Fe_Co in NbIr₂Co in P4/mmm (1 of 8 replaced) was studied in r2SCAN+rVV10, where its electronic DOS in a window of about ±0.4 eV centered on the Fermi energy equals 0.551 states/eV per atom.
Within r2SCAN, a Co₂PdNi(112̄0) slab in P6̄m2 (t_film = 6.4 Å) is found to have a work function φ of 4.4 eV.